First-principles data

Formula; Space group; System; Theory; Remark; Average Fermi velocity [10⁵ m/s]
CoRhTa2; P4/mmm, #123; -; r2SCAN; doubtful; 3.963
Sc2VZn; P4/mmm; on the lattice of Sc2NbZn; PBEsol; doubtful; 2.219
Ga2AgHf; P4/mmm, #123; on the lattice of NbAgGa2; vdW-DF3-opt1; doubtful; 7.044
MgZr3; Pm-3m; -; HSE06; doubtful; 1.781